Relaxed structures from a DFT study of In on Ge's site at the 30° Shockley partial in Ge (Fd-3m)

They can include metastable forms and reference structures, such as a clean host or a free molecule. Learned potentials proposed many of the starting structures, and made any amorphous part.

The defect in the dipole's cell (Ge575In, charge -1), relaxed in r2SCAN:
576
Lattice="21.4749 -19.7064 0.976 20.3655 19.7064 -0.8394 0 0 16.0607" pbc="T T T"
Ge 12.498 9.422 -0.346
Ge 28.795 10.251 -0.295
Ge 17.227 6.148 -0.161
Ge 24.199 6.105 -0.15
Ge 26.496 6.959 -0.196
Ge 26.506 9.412 -0.213
Ge 14.83 10.234 -0.226
Ge 21.867 10.219 -0.166
Ge 14.882 12.705 -0.192
Ge 21.944 2.86 -0.052
Ge 17.28 3.689 -0.093
Ge 19.55 6.962 -0.131
Ge 19.533 9.421 -0.138
Ge 21.851 12.684 -0.102
Ge 17.226 13.513 -0.118
Ge 24.166 13.509 -0.139
Ge 24.202 15.967 -0.072
Ge 17.281 15.978 -0.047
Ge 19.613 16.833 -0.034
Ge 19.746 -0.417 0.086
Ge 15.199 0.406 0.073
Ge 22.044 0.405 0.063
Ge 12.935 -0.43 0.153
Ge 12.97 -2.901 0.286
Ge 26.892 -2.866 0.267
Ge 29.329 -6.95 0.425
Ge 10.747 -6.303 0.459
Ge 31.664 -6.092 0.527
Ge 10.741 -3.897 0.458
Ge 31.669 -3.595 0.465
Ge 8.41 -7.024 0.585
Ge 6.139 -2.897 0.704
Ge 34.041 -2.834 0.88
Ge 6.202 -0.411 0.879
Ge 3.946 0.431 0.976
Ge 41.29 -0.408 1.104
Ge 39.006 0.426 1.172
Ge 4.232 2.889 1.203
Ge 34.263 -0.385 1.349
Ge 6.601 3.69 1.28
Ge 6.647 6.157 1.367
Ge 34.563 3.769 1.496
Ge 34.584 6.208 1.539
Ge 8.996 6.94 1.58
Ge 11.343 10.268 1.64
Ge 32.258 3 1.718
Ge 13.709 6.135 1.745
Ge 29.956 7.011 1.67
Ge 29.944 9.45 1.695
Ge 9.598 -0.656 1.793
Ge 11.432 2.808 1.752
Ge 13.75 3.668 1.831
Ge 27.664 6.155 1.804
Ge 23.047 6.94 1.839
Ge 16.036 6.958 1.829
Ge 16 9.425 1.787
Ge 23.056 9.373 1.78
Ge 25.336 10.212 1.786
Ge 18.46 2.863 1.939
Ge 25.418 2.863 1.926
Ge 20.772 3.69 1.943
Ge 27.71 3.701 1.859
Ge 20.718 6.148 1.889
Ge 18.319 10.223 1.853
Ge 18.384 12.692 1.891
Ge 25.305 12.668 1.851
Ge 20.703 13.555 1.907
Ge 30.092 -0.394 2.018
Ge 25.554 0.408 2.017
Ge 20.74 16.002 1.958
Ge 23.073 16.81 1.959
Ge 16.286 -0.42 2.135
Ge 23.253 -0.417 2.06
Ge 11.746 0.38 2.134
Ge 18.586 0.409 2.091
Ge 18.762 -16.809 2.194
Ge 21.087 -15.983 2.172
Ge 21.138 -13.524 2.248
Ge 21.068 -3.689 2.209
Ge 16.42 -2.876 2.225
Ge 23.381 -2.87 2.213
Ge 16.525 -12.685 2.306
Ge 23.464 -12.706 2.264
Ge 16.526 -10.235 2.333
Ge 23.48 -10.245 2.296
Ge 18.837 -9.417 2.293
Ge 25.809 -9.432 2.344
Ge 18.813 -6.963 2.28
Ge 25.799 -6.968 2.323
Ge 14.171 -6.165 2.346
Ge 21.126 -6.145 2.268
Ge 14.127 -3.712 2.292
Ge 28.087 -3.682 2.319
Ge 28.128 -6.148 2.404
Ge 9.58 -3.013 2.432
Ge 30.407 -2.821 2.398
Ge 32.241 0.643 2.357
Ge 30.49 -10.28 2.51
Ge 11.897 -9.461 2.457
Ge 11.88 -7.022 2.48
Ge 32.844 -6.951 2.571
Ge 7.246 -6.223 2.612
Ge 7.276 -3.781 2.656
Ge 35.194 -6.166 2.783
Ge 7.58 0.381 2.799
Ge 35.241 -3.698 2.868
Ge 37.611 -2.896 2.948
Ge 2.831 -0.424 2.977
Ge 0.546 0.42 3.038
Ge 37.895 -0.436 3.174
Ge 35.639 0.4 3.272
Ge 7.801 2.827 3.269
Ge 35.698 2.886 3.449
Ge 10.176 6.081 3.624
Ge 33.429 7.012 3.567
Ge 10.171 3.584 3.685
Ge 31.098 3.886 3.692
Ge 31.091 6.293 3.691
Ge 12.51 6.938 3.726
Ge 12.512 9.424 3.679
Ge 28.78 10.232 3.734
Ge 26.502 6.968 3.821
Ge 26.467 9.42 3.815
Ge 14.848 10.238 3.803
Ge 14.877 12.711 3.831
Ge 14.938 2.839 3.883
Ge 28.868 2.89 3.864
Ge 17.255 3.659 3.924
Ge 24.254 3.69 3.93
Ge 17.201 6.11 3.853
Ge 24.193 6.146 3.875
Ge 19.504 6.945 3.88
Ge 19.422 9.383 3.862
In 21.842 10.234 3.867
Ge 21.861 12.798 3.905
Ge 17.218 13.516 3.899
Ge 24.178 13.553 3.87
Ge 24.247 15.998 3.935
Ge 28.906 0.419 3.998
Ge 21.951 2.866 3.959
Ge 17.271 15.979 3.982
Ge 19.608 16.813 4.001
Ge 19.795 -0.412 4.088
Ge 26.641 -0.418 4.078
Ge 15.065 0.391 4.122
Ge 22.093 0.411 4.065
Ge 22.219 -16.815 4.172
Ge 17.634 -15.976 4.227
Ge 24.559 -15.986 4.196
Ge 17.594 -3.694 4.233
Ge 24.56 -3.696 4.245
Ge 19.896 -2.867 4.205
Ge 12.76 -0.464 4.233
Ge 17.671 -13.519 4.294
Ge 24.619 -13.525 4.275
Ge 19.986 -12.699 4.265
Ge 26.958 -12.714 4.341
Ge 19.994 -10.241 4.296
Ge 15.368 -9.42 4.35
Ge 22.313 -9.425 4.3
Ge 15.345 -6.971 4.342
Ge 22.292 -6.967 4.285
Ge 24.614 -6.154 4.314
Ge 17.65 -6.147 4.288
Ge 12.966 -2.91 4.309
Ge 26.876 -2.865 4.285
Ge 13.07 -10.263 4.432
Ge 26.984 -10.245 4.366
Ge 29.335 -6.95 4.439
Ge 29.323 -9.433 4.488
Ge 10.694 -6.178 4.484
Ge 31.674 -6.096 4.538
Ge 10.679 -3.716 4.492
Ge 31.688 -3.602 4.474
Ge 8.401 -7.026 4.601
Ge 6.197 -2.905 4.708
Ge 6.409 -0.445 4.825
Ge 34.078 -2.857 4.876
Ge 4.1 0.409 4.941
Ge 32.312 0.637 4.923
Ge 41.226 -0.422 5.172
Ge 38.941 0.419 5.246
Ge 4.254 2.878 5.207
Ge 34.449 -0.423 5.254
Ge 6.616 3.679 5.277
Ge 6.656 6.149 5.373
Ge 34.585 3.777 5.477
Ge 34.592 6.214 5.548
Ge 32.291 2.989 5.598
Ge 9.001 6.938 5.59
Ge 29.952 7.016 5.739
Ge 29.944 9.454 5.736
Ge 11.341 10.27 5.657
Ge 11.401 2.79 5.784
Ge 13.699 6.122 5.768
Ge 27.659 6.158 5.826
Ge 16.029 6.95 5.842
Ge 15.998 9.419 5.84
Ge 30.267 -0.368 5.924
Ge 18.464 2.863 5.949
Ge 25.413 2.864 5.948
Ge 13.733 3.65 5.852
Ge 27.704 3.704 5.869
Ge 20.718 6.147 5.888
Ge 23.048 6.935 5.914
Ge 18.319 10.218 5.869
Ge 25.328 10.208 5.863
Ge 18.389 12.686 5.896
Ge 25.297 12.664 5.859
Ge 20.706 13.558 5.915
Ge 20.774 3.69 5.953
Ge 23.048 9.366 5.95
Ge 20.75 16.002 6.007
Ge 23.085 16.813 5.963
Ge 16.324 -0.422 6.099
Ge 23.225 -0.418 6.108
Ge 18.614 0.41 6.074
Ge 25.516 0.41 6.081
Ge 18.753 -16.814 6.218
Ge 21.078 -15.982 6.195
Ge 21.065 -3.69 6.227
Ge 16.425 -2.877 6.232
Ge 23.376 -2.872 6.231
Ge 21.133 -13.523 6.266
Ge 16.531 -12.68 6.315
Ge 23.459 -12.701 6.282
Ge 16.528 -10.231 6.346
Ge 23.481 -10.24 6.312
Ge 18.838 -9.416 6.309
Ge 18.811 -6.962 6.299
Ge 25.806 -6.96 6.337
Ge 21.123 -6.145 6.286
Ge 14.134 -3.715 6.313
Ge 28.104 -3.665 6.328
Ge 11.57 0.354 6.257
Ge 11.897 -9.465 6.443
Ge 25.811 -9.426 6.361
Ge 11.885 -7.028 6.442
Ge 14.177 -6.169 6.355
Ge 28.139 -6.136 6.414
Ge 30.438 -2.804 6.398
Ge 30.491 -10.282 6.525
Ge 32.838 -6.95 6.592
Ge 7.237 -6.23 6.633
Ge 9.546 -3.003 6.585
Ge 7.252 -3.791 6.703
Ge 35.185 -6.161 6.808
Ge 35.227 -3.69 6.904
Ge 2.9 -0.421 6.937
Ge 7.393 0.417 6.93
Ge 37.589 -2.887 6.975
Ge 0.612 0.42 7.01
Ge 37.743 -0.416 7.24
Ge 9.527 -0.65 7.26
Ge 7.764 2.848 7.307
Ge 35.442 0.449 7.357
Ge 35.655 2.916 7.472
Ge 10.165 6.084 7.645
Ge 33.433 7.012 7.58
Ge 10.152 3.59 7.709
Ge 31.157 3.699 7.69
Ge 31.14 6.163 7.696
Ge 12.502 6.938 7.743
Ge 12.497 9.422 7.701
Ge 26.496 6.96 7.843
Ge 26.504 9.413 7.842
Ge 14.829 10.234 7.827
Ge 28.795 10.251 7.761
Ge 14.881 12.704 7.841
Ge 29.074 0.444 7.949
Ge 14.965 2.854 7.895
Ge 28.869 2.891 7.872
Ge 17.28 3.689 7.935
Ge 17.227 6.148 7.865
Ge 24.198 6.105 7.907
Ge 19.55 6.962 7.892
Ge 19.532 9.421 7.87
Ge 21.866 10.219 7.905
Ge 21.851 12.685 7.905
Ge 17.225 13.513 7.901
Ge 24.166 13.509 7.884
Ge 21.944 2.86 7.975
Ge 24.256 3.662 7.962
Ge 17.281 15.977 7.988
Ge 24.202 15.967 7.953
Ge 19.614 16.832 8.021
Ge 19.746 -0.417 8.117
Ge 26.767 -0.415 8.058
Ge 15.199 0.406 8.103
Ge 22.044 0.405 8.093
Ge 22.234 -16.815 8.18
Ge 17.614 -15.979 8.246
Ge 24.572 -15.988 8.2
Ge 17.586 -3.692 8.25
Ge 19.888 -2.871 8.222
Ge 12.934 -0.43 8.184
Ge 17.661 -13.521 8.31
Ge 24.625 -13.527 8.283
Ge 19.98 -12.701 8.283
Ge 19.995 -10.242 8.311
Ge 22.314 -9.423 8.315
Ge 22.298 -6.964 8.299
Ge 17.639 -6.148 8.305
Ge 24.621 -6.148 8.327
Ge 24.568 -3.689 8.257
Ge 12.969 -2.901 8.318
Ge 26.891 -2.866 8.296
Ge 26.965 -12.723 8.351
Ge 26.985 -10.251 8.379
Ge 13.053 -10.247 8.447
Ge 15.363 -9.427 8.366
Ge 15.334 -6.977 8.36
Ge 29.322 -9.435 8.502
Ge 29.329 -6.951 8.455
Ge 10.747 -6.303 8.491
Ge 10.742 -3.897 8.491
Ge 31.669 -3.595 8.495
Ge 8.41 -7.024 8.613
Ge 31.664 -6.092 8.557
Ge 6.139 -2.898 8.732
Ge 34.041 -2.834 8.909
Ge 6.201 -0.411 8.909
Ge 3.946 0.43 9.009
Ge 41.29 -0.41 9.15
Ge 39.006 0.425 9.204
Ge 4.231 2.888 9.235
Ge 6.6 3.688 9.314
Ge 34.263 -0.385 9.379
Ge 6.645 6.155 9.4
Ge 34.564 3.768 9.525
Ge 34.586 6.207 9.569
Ge 8.994 6.939 9.611
Ge 32.259 2.998 9.747
Ge 29.962 7.009 9.703
Ge 29.962 9.449 9.732
Ge 11.335 10.268 9.677
Ge 9.598 -0.656 9.826
Ge 11.435 2.81 9.784
Ge 13.713 6.138 9.777
Ge 27.67 6.152 9.835
Ge 16.029 9.425 9.837
Ge 25.318 10.222 9.848
Ge 13.755 3.671 9.862
Ge 27.714 3.697 9.891
Ge 20.716 6.14 9.911
Ge 16.042 6.96 9.857
Ge 23.032 6.953 9.901
Ge 23.001 9.41 9.905
Ge 18.363 10.234 9.878
Ge 18.377 12.697 9.915
Ge 25.311 12.673 9.873
Ge 20.706 13.514 9.927
Ge 30.093 -0.396 10.047
Ge 25.426 2.848 9.964
Ge 18.461 2.865 9.967
Ge 20.774 3.683 9.972
Ge 20.751 15.976 10.007
Ge 23.074 16.805 9.987
Ge 23.254 -0.419 10.09
Ge 18.587 0.411 10.122
Ge 25.559 0.397 10.052
Ge 18.761 -16.81 10.224
Ge 21.086 -15.983 10.203
Ge 21.069 -3.69 10.239
Ge 23.381 -2.872 10.243
Ge 16.288 -0.418 10.164
Ge 11.747 0.382 10.164
Ge 21.137 -13.525 10.278
Ge 16.527 -12.685 10.336
Ge 23.463 -12.707 10.294
Ge 23.478 -10.246 10.326
Ge 18.839 -9.417 10.321
Ge 18.813 -6.963 10.309
Ge 21.126 -6.145 10.298
Ge 14.13 -3.71 10.322
Ge 28.087 -3.685 10.347
Ge 16.422 -2.874 10.256
Ge 16.529 -10.235 10.361
Ge 25.807 -9.433 10.373
Ge 25.798 -6.969 10.353
Ge 14.173 -6.164 10.377
Ge 28.128 -6.15 10.433
Ge 30.406 -2.823 10.427
Ge 32.242 0.641 10.387
Ge 30.484 -10.28 10.544
Ge 11.91 -9.461 10.491
Ge 11.883 -7.022 10.51
Ge 9.58 -3.013 10.464
Ge 32.842 -6.951 10.602
Ge 7.253 -6.221 10.641
Ge 7.275 -3.782 10.685
Ge 35.193 -6.165 10.813
Ge 7.576 0.373 10.833
Ge 35.238 -3.697 10.9
Ge 37.608 -2.897 10.978
Ge 2.829 -0.427 11.008
Ge 0.547 0.424 11.074
Ge 37.894 -0.437 11.205
Ge 35.638 0.4 11.303
Ge 7.8 2.822 11.302
Ge 35.699 2.886 11.479
Ge 33.434 7.011 11.597
Ge 10.171 3.583 11.717
Ge 31.102 3.883 11.722
Ge 10.175 6.08 11.655
Ge 31.097 6.29 11.721
Ge 12.514 9.424 11.71
Ge 12.51 6.939 11.756
Ge 26.482 9.418 11.845
Ge 14.853 10.24 11.833
Ge 28.794 10.234 11.763
Ge 14.951 2.856 11.915
Ge 28.874 2.886 11.894
Ge 17.22 6.143 11.884
Ge 24.201 6.135 11.906
Ge 19.545 6.958 11.912
Ge 26.508 6.966 11.851
Ge 19.525 9.418 11.895
Ge 21.849 10.232 11.899
Ge 14.875 12.713 11.861
Ge 21.857 12.693 11.929
Ge 17.218 13.516 11.929
Ge 24.178 13.509 11.9
Ge 28.908 0.415 12.028
Ge 21.953 2.862 11.99
Ge 17.274 3.682 11.954
Ge 24.258 3.678 11.961
Ge 17.268 15.979 12.012
Ge 24.222 15.97 11.965
Ge 19.608 16.806 12.032
Ge 19.796 -0.412 12.119
Ge 26.646 -0.43 12.108
Ge 22.095 0.408 12.095
Ge 22.219 -16.812 12.204
Ge 24.559 -15.985 12.227
Ge 19.898 -2.868 12.235
Ge 15.074 0.403 12.152
Ge 17.634 -15.977 12.258
Ge 17.671 -13.52 12.324
Ge 24.617 -13.524 12.306
Ge 19.986 -12.699 12.295
Ge 19.993 -10.241 12.326
Ge 22.312 -9.425 12.33
Ge 22.292 -6.968 12.316
Ge 24.614 -6.155 12.344
Ge 17.652 -6.147 12.318
Ge 17.596 -3.693 12.263
Ge 24.561 -3.698 12.275
Ge 12.971 -2.903 12.339
Ge 26.879 -2.874 12.315
Ge 12.767 -0.455 12.263
Ge 26.956 -12.714 12.372
Ge 26.979 -10.244 12.397
Ge 15.378 -9.419 12.38
Ge 15.347 -6.97 12.372
Ge 13.084 -10.264 12.462
Ge 29.316 -9.433 12.519
Ge 29.333 -6.95 12.469
Ge 10.7 -6.175 12.515
Ge 10.683 -3.712 12.522
Ge 31.685 -3.601 12.504
Ge 8.407 -7.024 12.631
Ge 31.672 -6.095 12.568
Ge 6.182 -2.929 12.739
Ge 34.075 -2.856 12.906
Ge 6.398 -0.461 12.854
Ge 4.096 0.407 12.972
Ge 32.312 0.636 12.954
Ge 41.227 -0.426 13.203
Ge 4.253 2.876 13.237
Ge 34.449 -0.423 13.285
Ge 38.941 0.416 13.277
Ge 6.614 3.678 13.307
Ge 6.655 6.149 13.402
Ge 34.587 3.777 13.508
Ge 32.293 2.988 13.63
Ge 34.594 6.214 13.579
Ge 8.999 6.938 13.619
Ge 11.335 10.271 13.682
Ge 11.403 2.792 13.814
Ge 13.702 6.125 13.797
Ge 29.957 7.015 13.766
Ge 29.961 9.452 13.759
Ge 13.737 3.653 13.883
Ge 27.708 3.7 13.897
Ge 20.718 6.141 13.927
Ge 27.664 6.154 13.856
Ge 16.035 6.952 13.876
Ge 23.034 6.952 13.912
Ge 16.027 9.419 13.852
Ge 23 9.409 13.886
Ge 18.363 10.228 13.907
Ge 25.316 10.218 13.864
Ge 18.382 12.691 13.932
Ge 25.305 12.669 13.898
Ge 30.267 -0.369 13.956
Ge 25.421 2.849 13.971
Ge 18.466 2.866 13.981
Ge 20.777 3.684 13.985
Ge 20.711 13.512 13.953
Ge 20.759 15.974 14.018
Ge 23.086 16.807 13.996
Ge 16.326 -0.419 14.13
Ge 23.226 -0.42 14.139
Ge 18.616 0.411 14.103
Ge 25.52 0.398 14.107
Ge 18.753 -16.815 14.249
Ge 21.077 -15.979 14.226
Ge 21.131 -13.521 14.297
Ge 16.532 -12.68 14.346
Ge 23.458 -12.7 14.313
Ge 23.479 -10.239 14.343
Ge 18.84 -9.416 14.341
Ge 18.811 -6.962 14.33
Ge 21.124 -6.146 14.317
Ge 14.136 -3.713 14.343
Ge 21.065 -3.691 14.257
Ge 16.427 -2.875 14.262
Ge 23.376 -2.873 14.261
Ge 11.573 0.356 14.287
Ge 16.531 -10.231 14.379
Ge 25.809 -9.425 14.392
Ge 25.805 -6.96 14.368
Ge 14.179 -6.167 14.385
Ge 28.139 -6.137 14.446
Ge 28.104 -3.666 14.361
Ge 30.437 -2.804 14.429
Ge 11.91 -9.465 14.468
Ge 11.888 -7.028 14.473
Ge 30.486 -10.282 14.552
Ge 32.837 -6.949 14.621
Ge 9.547 -3.002 14.613
Ge 7.246 -6.228 14.664
Ge 7.252 -3.79 14.735
Ge 35.183 -6.159 14.839
Ge 35.223 -3.688 14.933
Ge 37.585 -2.887 15.004
Ge 2.898 -0.424 14.966
Ge 0.615 0.425 15.035
Ge 7.389 0.411 14.957
Ge 9.527 -0.649 15.287
Ge 37.742 -0.416 15.27
Ge 7.762 2.845 15.334
Ge 35.44 0.449 15.387
Ge 35.655 2.916 15.504
Ge 33.433 7.012 15.611
Ge 10.151 3.589 15.737
Ge 31.157 3.7 15.72
Ge 10.164 6.083 15.673
Ge 31.14 6.163 15.727
Ge 12.501 6.938 15.771
Ge 14.966 2.854 15.926
Ge 28.869 2.892 15.903
Ge 29.074 0.444 15.98
Ge 24.256 3.662 15.965
Ge 26.767 -0.415 16.09
Ge 22.236 -16.811 16.208
Ge 24.573 -15.986 16.23
Ge 17.614 -15.979 16.277
Ge 17.661 -13.521 16.342
Ge 24.626 -13.525 16.313
Ge 19.979 -12.7 16.314
Ge 19.995 -10.241 16.344
Ge 22.314 -9.423 16.348
Ge 22.298 -6.964 16.331
Ge 17.639 -6.148 16.336
Ge 17.586 -3.692 16.28
Ge 24.568 -3.688 16.289
Ge 19.889 -2.871 16.252
Ge 26.965 -12.721 16.38
Ge 26.986 -10.249 16.409
Ge 15.363 -9.427 16.397
Ge 15.334 -6.977 16.39
Ge 24.621 -6.148 16.358
Ge 13.053 -10.247 16.479
Ge 29.323 -9.434 16.532
